[CCSD(T)//PBE0-D3(BJ)] gas-phase reaction GaH2(tBu) → GaH3 + Me2C=CH2 (remark: not checked against measurements): ΔH_rxn at 298 K = 84.0 kJ mol⁻¹
[PBE0-D3(BJ)//ωB97X-D3(BJ)] the gas-phase ligand exchange HfF4 + SiH2Cl2 → HfHF3 + SiHCl2F (remark: not checked against measurements): ΔrH(298 K) = 73.5 kJ mol⁻¹
[ωB97M-V//PBE0-D3(BJ)] the gas-phase reaction Al(CH3CH(CH2)CH3)2Cl → AlCl + CH3CH(CH3)CH2CH2CH(CH3)CH3 (remark: not checked against measurements): ΔrH(298 K) = 86.7 kJ mol⁻¹
[CCSD(T)//ωB97X-D3(BJ)] gas-phase ligand substitution of RhCl(CO)2 with SiH3N(CH3)2, giving Rh(N(CH3)2)(CO)2 and releasing SiH3Cl (remark: not checked against measurements): ΔrH(298 K) = 12.0 kJ mol⁻¹
[PBE0-D3(BJ)//ωB97X-D3(BJ)] gas-phase protolysis Ir(MeCp)(chd) + HCOOH → Ir(HCOO)(chd) + MeCpH, MeCpH: 1-methylcyclopentadiene, chd: 1,3-cyclohexadiene (remark: the same calculation in ωB97M-V missed its lab check on transition metals' reaction enthalpies): ΔrH(298 K) = 126.7 kJ mol⁻¹
[ωB97M-V//ωB97X-D3(BJ)] gas-phase ligand-exchange reaction TaF5 + AlCl3 → TaClF4 + AlCl2F (remark: not checked against measurements): ΔrH(298 K) = 8.3 kJ mol⁻¹, Gibbs free energy of reaction at 100 °C and 1 bar = 2.2 kJ mol⁻¹, Gibbs free energy of reaction at 200 °C and 1 bar = 0.6 kJ mol⁻¹, Gibbs free energy of reaction at 300 °C and 1 bar = -1.0 kJ mol⁻¹, Gibbs free energy of reaction at 400 °C and 1 bar = -2.6 kJ mol⁻¹
[ωB97M(2)//PBE0-D3(BJ)] gas-phase reaction Ge(OiPr)4 + HF → GeF(OiPr)3 + iPrOH (remark: not checked against measurements): ΔH_rxn at 298 K = -16.6 kJ mol⁻¹
[ωB97M(2)//PBE0-D3(BJ)] the gas-phase reaction CH3C(CH3)NC(CH3)O → CH3C(CH3)NH + CH2CO (remark: not checked against measurements): ΔrH(298 K) = 121.7 kJ mol⁻¹
[r2SCAN-D4//ωB97X-D3(BJ)] ligand-exchange reaction Cu(acac)2(g) + AlH3(g) → CuH(acac)(g) + AlH2(acac)(g), acac: acetylacetonate (remark: not checked against measurements): ΔrH(298 K) = -110.2 kJ mol⁻¹
[r2SCAN-D4//PBE0-D3(BJ)] gas-phase reaction Si3H8 → Si2H6 + SiH2 (remark: not checked against measurements): ΔrH(298 K) = 254.2 kJ mol⁻¹
[PW6B95-D3(BJ)//ωB97X-D3(BJ)] the gas-phase reaction Si(CH3)3(N(CH3)2) + Si(OH)(OSiH3)3 → Si(OH)(CH3)3 + Si(OSiH3)3(N(CH3)2), second reactant: a molecular model of a lone silanol; surface modeled: silica (remark: not checked against measurements): ΔrH(298 K) = -8.4 kJ mol⁻¹
[r2SCAN-D4//ωB97X-D3(BJ)] gas-phase protolysis MoO2Br2 + HN(CH3)2 → MoO2(N(CH3)2)Br + HBr (remark: the same calculation in ωB97M-V missed its lab check on transition metals' reaction enthalpies): ΔrH(298 K) = 12.6 kJ mol⁻¹
[ωB97M-V//ωB97X-D3(BJ)] the gas-phase abstraction SnCl2 + H → SnCl + HCl: ΔrH(298 K) = -35.2 kJ mol⁻¹, Gibbs free energy of reaction at 100 °C and 1 bar = -43.0 kJ mol⁻¹, Gibbs free energy of reaction at 200 °C and 1 bar = -44.9 kJ mol⁻¹, Gibbs free energy of reaction at 300 °C and 1 bar = -46.5 kJ mol⁻¹, Gibbs free energy of reaction at 400 °C and 1 bar = -48.0 kJ mol⁻¹
[ωB97M-V//PBE0-D3(BJ)] gas-phase reaction Zn(vinyl)2 → ZnH(vinyl) + C2H2 (remark: not checked against measurements): ΔH_rxn at 298 K = 159.7 kJ mol⁻¹, Gibbs free energy change of the reaction at 298 K and 1 bar = 120 kJ mol⁻¹, Gibbs free energy change of the reaction at 500 K and 1 bar = 91 kJ mol⁻¹, Gibbs free energy change of the reaction at 700 K and 1 bar = 61 kJ mol⁻¹
[ωB97M-V//PBE0-D3(BJ)] gas-phase reaction B(OEt)3 + H2O → B(OH)(OEt)2 + EtOH (remark: not checked against measurements): ΔH_rxn at 298 K = 7.0 kJ mol⁻¹, Gibbs free energy change of the reaction at 298 K and 1 bar = -3 kJ mol⁻¹, Gibbs free energy change of the reaction at 500 K and 1 bar = -11 kJ mol⁻¹, Gibbs free energy change of the reaction at 700 K and 1 bar = -20 kJ mol⁻¹
[ωB97M-V//ωB97X-D3(BJ)] protonolysis channel of the gas-phase NbF5 + (CH3)2NNH2 reaction leading to Nb(CH3N(CH3)NH)F4 + HF (remark: this method missed its lab check on transition metals' reaction enthalpies): ΔrH(298 K) = 11.7 kJ mol⁻¹, Gibbs free energy of reaction at 100 °C and 1 bar = 20.4 kJ mol⁻¹, Gibbs free energy of reaction at 200 °C and 1 bar = 22.9 kJ mol⁻¹, Gibbs free energy of reaction at 300 °C and 1 bar = 25.0 kJ mol⁻¹, Gibbs free energy of reaction at 400 °C and 1 bar = 27.1 kJ mol⁻¹
[PW6B95-D3(BJ)//ωB97X-D3(BJ)] gas-phase reaction Al(CH3CH(CH3)O)(CH3)2 + Si(NH2)4 → Al(CH3)2(NH2) + Si(NH2)3(OCH(CH3)2), second reactant: a molecular model of an amino group; surface modeled: silicon nitride (remark: not checked against measurements; the pair has a much lower bound form, so the molecule may stay on the site instead): ΔrH(298 K) = -3.8 kJ mol⁻¹
[ωB97M-V//ωB97X-D3(BJ)] gas-phase reaction C6H5NH2 + cyclo[CH2SiH2CH2SiH2] → C6H5NHSiH2CH2SiH2CH3, second reactant: a molecular model of a carbosilane ring of two Si; surface modeled: a low-k organosilicate (remark: not checked against measurements): ΔrH(298 K) = -142.1 kJ mol⁻¹, Gibbs free energy of reaction at 100 °C and 1 bar = -83.8 kJ mol⁻¹, Gibbs free energy of reaction at 200 °C and 1 bar = -67.0 kJ mol⁻¹, Gibbs free energy of reaction at 300 °C and 1 bar = -50.0 kJ mol⁻¹, Gibbs free energy of reaction at 400 °C and 1 bar = -33.1 kJ mol⁻¹
[ωB97M(2)//PBE0-D3(BJ)] gas-phase reaction AsH2(OEt) → AsH3 + MeCHO (remark: not checked against measurements): ΔH_rxn at 298 K = 42.2 kJ mol⁻¹
[optB88-vdW//PBE0-D3(BJ)] the gas-phase reaction AlH2(dmap) → AlH(dmap) + H, dmap: 1-dimethylamino-2-propoxide (remark: not checked against measurements): ΔrH(298 K) = 361.3 kJ mol⁻¹
[ωB97M(2)//PBE0-D3(BJ)] gas-phase reaction Zn(C2H5)I → ZnHI + C2H4 (remark: not checked against measurements): ΔrH(298 K) = 110.5 kJ mol⁻¹
[PBE0-D3(BJ)] gas-phase reaction Si3H8 → Si(SiH3)2 + H2: ΔH_rxn at 298 K = 236.8 kJ mol⁻¹, reaction entropy change at 298 K, 1 bar = 127 J/(mol K)
[r2SCAN+rVV10//PBE0-D3(BJ)] gas-phase reaction HCOOH → CO2 + H2 (remark: not checked against measurements): ΔrH(298 K) = -17.9 kJ mol⁻¹
[PBE0-D3(BJ)] gas-phase reaction Cu(NEt2) → Cu(NHEt) + C2H4 (remark: not checked against measurements): ΔH_rxn at 298 K = 94.7 kJ mol⁻¹, reaction entropy change at 298 K, 1 bar = 167 J/(mol K)
[PBE0-D3(BJ)//ωB97X-D3(BJ)] gas-phase protolysis Ir(acac)(CO)2 + HCl → IrCl(CO)2 + Hacac, Hacac: acetylacetone (enol), acac: acetylacetonate (remark: the same calculation in ωB97M-V missed its lab check on transition metals' reaction enthalpies): ΔrH(298 K) = 75.9 kJ mol⁻¹
[PBE0-D3(BJ)//ωB97X-D3(BJ)] the gas-phase protolysis CuCl + CH3OH → Cu(CH3O) + HCl (remark: the same calculation in ωB97M-V missed its lab check on transition metals' reaction enthalpies): ΔrH(298 K) = 130.6 kJ mol⁻¹
[CCSD(T)//PBE0-D3(BJ)] gas-phase reaction CH2CHCHCCCH2 → CH2CHCCCCH + H2 (remark: not checked against measurements): ΔrH(298 K) = 137.6 kJ mol⁻¹
[CCSD(T)//PBE0-D3(BJ)] gas-phase reaction vtms → Si(CH3)2(CHCH2) + CH3, vtms: vinyltrimethylsilane, SiC5H12: ΔrH(298 K) = 377.4 kJ mol⁻¹
[ωB97M(2)//PBE0-D3(BJ)] the gas-phase reaction Al(CH3CH(CH2)CH3)2Br → AlH(CH3CH(CH2)CH3)Br + CH3C(CH2)CH3 (remark: the same calculation in ωB97M-V missed its lab check): ΔrH(298 K) = 111.1 kJ mol⁻¹
[r2SCAN-D4//PBE0-D3(BJ)] the gas-phase reaction Pt(MeCp)(CH3)3 → Pt(MeCp)(CH3)2 + CH3 (remark: not checked against measurements): ΔrH(298 K) = 201.3 kJ mol⁻¹
[CCSD(T)//PBE0-D3(BJ)] gas-phase reaction Sn(iPr)(NMe2)3 + HF → Sn(iPr)F(NMe2)2 + HNMe2 (remark: not checked against measurements): ΔH_rxn at 298 K = -61.1 kJ mol⁻¹
[r2SCAN-D4//PBE0-D3(BJ)] gas-phase reaction Ti(vinyl)Cl3 → TiHCl3 + C2H2 (remark: not checked against measurements): ΔH_rxn at 298 K = 210.8 kJ mol⁻¹